Computed values

DFT (r2SCAN) gives SrPd3Ga2 in P6/mmm an optical reflectivity R at 450 nm of 52 %, an optical reflectivity R at 550 nm of 66 %, an optical reflectivity R at 633 nm of 65 % and an optical reflectivity R at 650 nm of 65 %.
DFT (r2SCAN) gives IrLaCa2Ba in P4/mmm a number of 5p electrons per barium atom in filled states of 6.0, an occupied Ba 5p band centre relative to EF of -14.58 eV, a number of 5d electrons per lanthanum atom in filled states of 2.6, an occupied La 5d band centre relative to EF of -1.52 eV, a number of 4f electrons per lanthanum atom in filled states of 0.2 and an occupied La 4f band centre relative to EF of -1.71 eV.
hybrid DFT (HSE06) gives Dy-124 (Cu4DyBa2O8) (remark: 4f moments left out) a size of the largest magnetic moment inside any copper atomic sphere of 0.68 μB.
r2SCAN+U gives Ba7Fe(BO3)6 in R-3 a μ_0M_s of 0.099 T and a spin polarisation P(EF) of 99 %.
r2SCAN+rVV10 gives TaSrCsSe4 in P2_1/m a mean Bader atomic volume of cesium of 39.5 Å³, a mean Bader atomic volume of strontium of 20.1 Å³, a mean Bader atomic volume of tantalum of 15.7 Å³ and a mean Bader atomic volume of selenium of 40.5 Å³.
r2SCAN+rVV10 predicts that KZn(O2)Cl3 in P21/c has an E_f of -1.28 eV/atom.
hybrid DFT (HSE06) predicts that C12H18N2O3S in P-1 has a calculated minimum direct energy gap of 5.00 eV and a calculated fundamental gap including spin–orbit effects of 4.97 eV.
r2SCAN+rVV10 gives C3H5N5 in P2_1/c an average Bader charge of C of 1.53 e, an average Bader charge of H of 0.41 e and an average Bader charge of N of -1.32 e.
DFT (r2SCAN) predicts that Ca2IrPtZn in Imm2 has an elastic modulus c44 of 26.2 GPa, an elastic modulus c55 of 51.5 GPa and an elastic modulus c66 of 37.3 GPa.
r2SCAN+U predicts that CuK2P2O7 in Pnma has an energy above hull (E_hull) of 0.0 meV/atom and a mass per unit volume of 2.93 g/cm³.
DFT (r2SCAN) predicts that B2 cobalt aluminide in Pm-3m has an ε2^inter(0.5 eV) of 23, an ε2^inter(0.75 eV) of 23, an ε2^inter(1 eV) of 22, an ε2^inter(1.25 eV) of 22, an ε2^inter(1.5 eV) of 18 and an ε2^inter(2 eV) of 18.
r2SCAN+rVV10 gives Hg5CsCl11 in C2/m an electron effective mass m* of 0.51 m0.